| crystal | symmetry | system | theory | strain normal to the (0001) plane [%] |
|---|---|---|---|---|
| InAl5N4As2 | R3 | +2.4% biaxial strain parallel to (0001) | r²SCAN | -1.302 |